crystal; space group; functional; remark; result
cubic Ba2NiO6Ta; Fm-3m, #225; r2SCAN+U; -; E_form -2.76 eV per atom
tetragonal Ca2N2Sb3Y4; I4/mmm, #139; r2SCAN+rVV10; -; "average Ca Bader charge 1.43 e; average Y Bader charge 1.74 e; average Sb Bader charge -1.97 e; average N Bader charge -1.95 e"
tetragonal AsNbPd5; P4/mmm, #123; r2SCAN meta-GGA; -; "CIELAB lightness L* 80; CIELAB a* (+ red, − green) 3; CIELAB yellow-blue coordinate b* 1; C*ab 3"
cubic BiNiSe; P213, #198; r2SCAN meta-GGA; -; "magnitude of the Ni quadrupole coupling constant 0.892 MHz; highest Ni NQR frequency 0.446 MHz; electric field gradient Vzz at Se 2.45 ×10²¹ V/m²; selenium electric field gradient (EFG) asymmetry parameter 0.00"
tetragonal Ni9WZn2; P4/mmm, #123; r2SCAN meta-GGA; -; V/N 11.2 A^3/atom
tetragonal AgGePt5; P4/mmm, #123; r2SCAN meta-GGA; -; "average Pt Bader charge -0.25 e; average Ag Bader charge 0.36 e; average Ge Bader charge 0.87 e"
monoclinic As6Sc5Zr; C2/m, #12; r2SCAN meta-GGA; -; E_form -1.56 eV per atom
hexagonal Hf2RuTa3; P63/mmc, #194; r2SCAN meta-GGA; metallic, and in good metals electrons carry most of the heat; "bulk-to-shear modulus ratio 2.18; longitudinal acoustic velocity 4.54 km/s; transverse sound velocity 2.42 km/s; vm 2.70 km/s; Debye temperature 302 K; minimum lattice thermal conductivity 0.73 W/m·K"
TiNb2Mo6; P-1; r2SCAN meta-GGA; -; "average Ti Bader charge 1.13 e; average Nb Bader charge 0.46 e; average Mo Bader charge -0.34 e"
triclinic Nb3PdTi2; P-1, #2; r2SCAN meta-GGA; -; "ρλ along the worst axis 20.0 ×10⁻¹⁶ Ω m²; charge-current spin polarization Pj -1 %"
orthorhombic AlAuYZn2; Imm2, #44; r2SCAN meta-GGA; -; "closest Zn–Zn contact distance 2.50 Å; shortest Au–Zn bond length 2.51 Å; shortest Zn–Al bond length 2.55 Å; shortest Y–Zn bond length 3.14 Å"
Sc3AuN; R-3c; r2SCAN meta-GGA; -; "absorption cross section per unit volume of a small sphere in water from 400 to 700 nm 16 μm²/μm³; absorption cross section per unit volume of a small sphere in water from 700 to 1350 nm 7.7 μm²/μm³"
SiTe; C2; r2SCAN+rVV10; -; "electron effective mass along b 0.20 mₑ; electron effective mass me* at 9° from a 0.43 mₑ; conduction-band effective mass at 9° from the normal to the (001) plane 1.6 mₑ"
tetragonal AuCeO; P4/nmm, #129; r2SCAN meta-GGA; -; "unsigned on-site spin magnetic moment (Ce, w/ SOC) 0.77 Bohr magnetons; total ms (with SOC) 0.87 μB per formula unit"
triclinic MgMnO12V4; P1, #1; r2SCAN+U; -; "Mn 3d electron count per atom (filled states) 4.9; manganese 3d band centre (filled states only, valence band top at zero) -4.08 eV; V 3d electron count per atom (filled states) 2.9; vanadium 3d band centre (filled states only, valence band top at zero) -4.52 eV; O 2p electron count per atom (filled states) 4.8; oxygen 2p band centre (filled states only, valence band top at zero) -3.89 eV"
orthorhombic Ge2Mg5Sr; Immm, #71; r2SCAN meta-GGA; -; bulk modulus 46 GPa